| Compound | Space group | Case | lab value | Theory | Remark | Result |
|---|---|---|---|---|---|---|
| Au | Fm-3m | - | - | OFR2 | - | density of states within about 0.4 eV of the Fermi level 0.290 states/eV per atom |
| Ta3WSe8 | - | neutral Ta vacancy (VTa) (site 1 of 3) in a sheet, pure-element reservoirs, 36-atom supercell | - | MS-PBEl | doubtful: it includes the strain energy of another functional's geometry | formation energy 4.91 eV |
| YTi2Ru3 | P4/mmm | (110) surface, 6.6 Å film | - | PBEsol | - | work function 4.19 eV |
| rhombohedral AuBi2Sb | #166 | - | - | PBEsol | - | density of states within about 0.4 eV of the Fermi level 0.460 states/eV per atom |
| monoclinic Sc6Zr2O | #12 | (1 0 0) facet, 5.8 Å thick | - | LDA | - | density of states within about 0.2 eV of the Fermi level 1.297 states/eV per atom |
| rhombohedral Ti4VAl2C3 | #160 | Si at the C position (Si(C)) (site 2 of 3), 1 in every 12 substituted | - | r2SCAN | - | substitution energy 4.21 eV |
| YFeB | P4/nmm | - | - | SevenNet-l3i5 (machine-learned potential) | - | lowest optical phonon at the zone centre (negative if imaginary) 106.3 cm⁻¹ |
| hexagonal LaNi3Cu2 | #191 | - | - | r2SCAN | - | density of states within about 0.4 eV of the Fermi level 0.635 states/eV per atom |
| orthorhombic Ge3O4 | #55 | (0 1 0) facet, 16.7 Å thick | - | HSE06 | - | calculated band gap 2.59 eV |
| monoclinic Sr4O3F2 | #12 | (0 1 0) facet, 7.2 Å thick | - | optPBE-vdW | doubtful: it includes the strain energy of another functional's geometry | surface energy 1.06 J/m² |
| monoclinic CaLa2HfO6 | #14 | - | - | PBEsol | - | lowest optical phonon at the zone centre (negative if imaginary) 65.81 cm⁻¹ |
| laurionite-type HPbOI | - | (0 1 0) facet, 6.3 Å thick | - | vdW-DF-C09 | - | ionization potential 5.38 eV |
| Li2PdTeO6 | R3 | neutral O vacancy (site 1 of 2), 40-atom cell | - | PBEsol | - | calculated widest gap near the Fermi level 1.109 eV; calculated gap between filled and empty levels 1.109 eV |
| tetragonal CaPtCuGa2 | #129 | - | - | r²SCAN+SOC | - | density of states within about 0.2 eV of the Fermi level 0.369 states/eV per atom |
| CaTi2WO8 | C2/m | - | - | PBEsol | - | volume 12.0 Å³ per atom |
| triclinic SiO2 | #1 | Au at the Si position (AuSi) (site 2 of 4), 1 in every 8 substituted | - | DD-RSH-CAM | - | calculated gap between filled and empty levels 7.021 eV; net spin moment of the cell 1 μB; largest spin moment on one atom 0.710 μB |
| WMn2Ga | P4/mmm | (110) surface, 8.4 Å film | - | HSE06 | doubtful | work function 4.73 eV |
| tetragonal LaNiRuAl2 | #129 | - | - | r²SCAN-L | - | density of states within about 0.4 eV of the Fermi level 0.690 states/eV per atom |
| SrAg4Ge2 | P2/m | neutral O interstitial, 28-atom cell | - | BLYP | - | density of states within about 0.4 eV of the Fermi level 0.333 states/eV per atom |
| 24R-SiC | - | - | band gap = 2.73 eV (24R) | HSE06 | - | calculated widest gap near the Fermi level 2.614 eV; calculated gap between filled and empty levels 2.614 eV |
| RbBrCl2 | R-3m | neutral Rb vacancy, 48-atom cell | - | PBEsol | - | calculated widest gap near the Fermi level 2.290 eV; calculated gap between filled and empty levels 0.000 eV |
| tetragonal BaGa2Ge2 | #139 | - | - | HSE06 | doubtful: it includes the strain energy of another functional's geometry | formation energy -0.36 eV per atom |
| Ag2CdSiSSe3 | Cm | (010) surface, 8.2 Å film | - | r²SCAN+D3(BJ)-ATM | - | electron affinity 4.30 eV |
| rhombohedral CaIrO3 | #148 | (0001) facet, 4.8 Å thick | - | optB88-vdW | - | density of states within about 0.2 eV of the Fermi level 0.730 states/eV per atom; spin polarisation near the Fermi level -42.99 %; largest spin moment on one atom 0.578 μB |